DFT results

crystal & space group & case & theory & remark & average electron effective mass [m_e] & expt. \\
\hline
P2 S1 Se2 & C2/m & under 0.5 GPa pressure & r2SCAN+rVV10 & doubtful & 0.32 & - \\
K1 Pb2 Rb3 Zn2 & Pm & (001) biaxial strain, ε∥ = -2.25%, ε⊥ = 0 & GLLB-SC & - & 0.63 & - \\
C16H4Cl4N4 & P-1 & under 0.5 GPa pressure & r2SCAN+D3(BJ) & doubtful: the cell isn't fully relaxed & 3.05 & - \\
O4 Rb2 Te1 & I4/mmm & - & DFT-r2SCAN & - & 0.70 & - \\
O9 Pb2 Sn1 Zr3 & P4/mmm & same cell size and shape as Pb2SnTi3O9 & r2SCAN+rVV10 & doubtful & 0.25 & - \\
wurtzite CdTe & P63mc & +3% shear deformation between [0001] and [11-20] & DFT-r2SCAN & - & 0.09 & unstrained CdTe (zincblende, F-43m): electron mass 0.1 m_e \\
Cd3 S1 Te2 & Imm2 & same cell size and shape as Hg3STe2 & DFT-r2SCAN & - & 0.10 & - \\
Ba2 Cd1 O3 & I4/mmm & - & HSE12 & - & 0.39 & - \\
CdPb4Te2Se3 & Cm & - & DFT-PBEsol & doubtful: the gap is so narrow that the bands may be inverted & 0.20 & - \\
CdSbTe2Cl & C2/m & - & r2SCAN+D3(BJ)-ATM & - & 0.21 & - \\
HfSn3S8 & P3m1 & on the lattice of TiSn3S8 & rev-vdW-DF2 & - & 0.45 & - \\
Ge1 Si5 & C222 & - & DFT-PBEsol & - & 0.32 & - \\
Be1 Cd1 Hg1 Se3 & P3m1 & +0.5% (0001) biaxial strain & DFT-PBEsol & doubtful: the gap is so narrow that the bands may be inverted & 0.04 & - \\
In1 P1 Se1 Zn1 & R3m & - & DFT-HSE06 & - & 0.11 & - \\
crystalline borazine (BNH2) & - & under 1 GPa pressure & DFT (LDA) & - & 1.43 & - \\
ZnGaAlS4 & I-4 & -2.4% biaxial strain in the (001) plane & PBEsol+D3(BJ) & - & 0.26 & - \\
C18H12P4 & P-1 & under 2 GPa pressure & rev-vdW-DF2 & - & 0.68 & - \\
AgYF4 & P4/mmm & - & TASK & - & 0.69 & - \\
C6H8B2O4 & P-1 & - & DFT (LDA) & - & 1.84 & - \\
cotunnite-type CdF2 & - & +1% (010) biaxial strain & DFT-r2SCAN & - & 0.36 & unstrained CdF2 (Fm-3m): electron mass 0.4 m_e \\
Pd2 S6 Sn1 & C2/m & same cell size and shape as Pd2GeS6 & DFT (LDA) & - & 0.61 & - \\
As7 O12 Sb1 & P1 & - & HSE06+D3(BJ) & - & 1.09 & - \\
Ba2 Bi1 La1 O6 & R-3 & - & DFT-r2SCAN & - & 0.53 & - \\
C2HgN2Se2 & C2/m & at 1 GPa & TM & - & 0.71 & - \\
Li2TlICl2 & I-42m & - & DFT-HSE06 & - & 0.56 & - \\
Ba1 Bi2 O4 & R-3m & - & TASK & - & 1.88 & - \\
Ag1 Cs1 F6 Pt1 & P312 & same cell size and shape as RbAgPtF6 & DFT-PBEsol & - & 2.90 & - \\
monoclinic benzene (C6H6) & P21/c & under 1.5 GPa pressure & rVV10 & - & 1.20 & - \\
Ag1 Al1 Ge1 S4 & I-4 & +1% axial strain in the [001] direction & DFT-PBEsol & - & 0.34 & - \\
LuGa2Al4P7 & Imm2 & at 0.5 GPa & DFT-r2SCAN & - & 1.92 & - \\
wurtzite MgTe & - & -3% axial strain in the [11-20] direction & DFT-r2SCAN & - & 0.19 & - \\
C5H11NO2 & P21/c & - & MGGAC & - & 1.53 & - \\